Simulation summary

With vdW-DF-cx, we obtain for TiNbN2 (P4/mmm) (-0.8% biaxial strain in the (001) plane) a near-Fermi-level density of states (DOS, window half-width ≈ 0.2 eV) of 0.471 states/eV per atom, an average Fermi velocity of 7.662 10⁵ m/s and an average in-plane stress (σxx + σyy)/2 (tensile > 0) of -5.996 GPa. With r²SCAN, we obtain for MoNiMn₂O₆ (R3) (remark: doubtful: the average over energy may be far from the value at the Fermi level itself, and can even change the other way) a spin polarization around the Fermi energy of -98.38 %. Calculations on W₈Ta₂Hf (C2/m) with PET-MAD-S 1.6 (machine-learned potential) yield a formation energy from the elements of -0.04 eV atom⁻¹. With PET-OMat-S (machine-learned potential), we obtain for FeY₂C₂ (C2/m) a formation energy from the elements of -0.35 eV atom⁻¹. With LDA, we obtain for ZnPt₄Fe (P4/mmm) (-1.5% isotropic strain within the (001) plane) a volume of 13.6 Å³/atom. Calculations on Ru₂CaSrO₆ (P4/mmm) with SevenNet-0 (machine-learned potential) yield a lowest zone-center optical phonon frequency (negative if imaginary) of -214.0 cm⁻¹. With evGW@r2SCAN, we obtain for TlKO (C2/m) (under uniaxial strain of -3.6% in the [010] direction) a calculated Eg of 2.39 eV. With HSE03, we obtain for Al₄NiCo₂Ru (P4/mmm) (-1.2% isotropic strain within the (100) plane) a near-Fermi-level density of states (DOS, window half-width ≈ 0.2 eV) of 0.238 states/eV per atom, a spin polarization around the Fermi energy of 7.47 % and a largest on-site spin moment of 1.230 μB.